DFT results

Formula  System  Theory  Remark  Isotropic ⁵⁵Mn hyperfine coupling a [MHz]  Axial ⁵⁵Mn hyperfine coupling b (A∥ = a + 2b) [MHz]
GaN (gallium(III) nitride)  manganese atom occupying a gallium lattice site complexed with the nitrogen vacancy (Mn_{Ga}–V_{N}), charge -1, spin 2, about C1 symmetry, nucleus: Mn with 3 N at 2.10 to 2.14 Å, part of the defect and with the most spin  hybrid DFT (HSE06)  transition-metal guests' couplings missed their lab check; may be spin-contaminated; the orbital term is left out, and may be large  -116  9.99